According to hybrid DFT (HSE06), a Sc2InN(001) slab [Cmcm, No. 63] (6.7 Å thick layer) has a work function of 3.29 eV. According to PBEsol+DMFT, WRu2Zn [Fm-3m, No. 225] has a largest screened d-shell local moment in the paramagnetic phase of 0.000 μ_B, a largest instantaneous d-electron local moment of 1.463 μ_B and an effective mass enhancement of 1.067. At the r2SCAN+SOC level, a RhPt2Pd8(001) slab [C2/m, No. 12] (11.8 Å thick layer) (remark: doubtful: it includes the strain energy of another functional's geometry) shows a surface energy γ of 2.02 J/m^2. At the DFT (r2SCAN) level, a neutral silicon vacancy (VSi) (site 1 of 2) in TiSi3C4 [Amm2, No. 38] (64-atom cell, chemical potentials of the pure elements) shows a defect formation enthalpy ΔHf of 4.92 eV. At the HISS level, IrPt3Ni3 [R-3, No. 148] shows a calculated E_gap of 0.00 eV. According to DFT (PBEsol), Hf3RhCo2 [Cmmm, No. 65] has a calculated E_gap of 0.00 eV. At the DFT (PBEsol) level, SrN [C2/m, No. 12] shows an average volume per atom of 20.7 Å^3/atom. According to M06-SX, an iridium-for-silver substitution (IrAg) in AgBC4N4 [P-43m, No. 215] (1 out of 4) has a calculated largest energy gap near the Fermi level of 4.309 eV and a calculated gap between the highest occupied and lowest unoccupied levels of 4.309 eV. At the r2SCAN+SOC level, a Hf2ZrC3(110) slab [I4/mmm, No. 139] (6.9 Å thick layer) shows a work function of 3.78 eV. According to hybrid DFT (HSE06), RuCo2Ni2Al5 [Amm2, No. 38] has a DOS within ~0.2 eV of EF of 0.214 states/eV per atom, a spin polarisation near the Fermi level of 10.95 % and a maximum site-projected spin moment of 1.193 μ_B. At the PET-OMat-S (machine-learned potential) level, substitutional rhenium (ReAg) in Ag [Fm-3m, No. 225] (1 out of 27) shows a ΔE_sub of 3.38 eV. At the BEEF-vdW level, a (010) film of MnIr5 (about 11 Å thick, with Pt for the outermost Ir) shows a DOS within ~0.2 eV of EF of 0.923 states/eV per atom, a spin polarisation near the Fermi level of 30.26 % and a maximum site-projected spin moment of 3.093 μ_B. At the rigid-ion Morse (force field) level, a SrMg2O3(100) slab [Immm, No. 71] (10.0 Å thick layer) shows a surface energy γ of 1.31 J/m^2. At the DFT (LDA) level, the (110) surface of Pt2PdCu3 [P4/mmm] (7.7 Å film) shows a calculated E_gap of 0.00 eV. According to rVV10, an atomically thin sheet of Te2As2S [P-1, No. 2] (2L) has a calculated smallest direct gap of 0.347 eV. At the DFT (r2SCAN) level, CsAlTe2 [C2/c] shows a mh* (harmonic average over directions) of 0.980 m0. At the N12-SX level, a chlorine-for-tellurium substitution (ClTe) in a sheet of Sc2PTe2 (dopant: Cl, 12.5%) shows a DOS within ~0.4 eV of EF of 0.299 states/eV per atom. At the DFT (PBEsol) level, a DyNi2Si2(100) slab [I4/mmm, No. 139] (5.9 Å thick layer) shows a work function of 4.14 eV. At the mBEEF level, CoSeBr [C2/m, No. 12] (remark: doubtful: it includes the strain energy of another functional's geometry) shows a ΔEf of -0.50 eV/atom. At the HSE03 level, an atomically thin sheet of BiSbTe3 [R3m, No. 160] (2L) (remark: doubtful) shows a CBM depth below vacuum of 4.42 eV. According to DFT (r2SCAN), a Zr8Sn(110) slab [I4/mmm, No. 139] (20.4 Å thick layer) has a work function of 3.97 eV. According to DFT (r2SCAN), NaSrLaBr6 [P3, No. 143] has a calculated largest energy gap near the Fermi level of 3.567 eV and a calculated gap between the highest occupied and lowest unoccupied levels of 3.567 eV. According to DFT (PBEsol), Ag2CuAl4 [Imm2, No. 44] has a compression modulus of 104 GPa. According to optB88-vdW, a Zr2IrPtSi2(100) slab [Pmn21, No. 31] (7.8 Å thick layer) (remark: doubtful: it includes the strain energy of another functional's geometry) has a surface energy γ of 2.45 J/m^2.